Calculated properties

Q: What does vdW-DF-C09 give for a neutral vacancy on the zinc sublattice in tetragonal ZnAgHf (space group No. 107) (27-atom cell)?
A: The DOS near EF (about ±0.4 eV) is 0.762 states/eV per atom.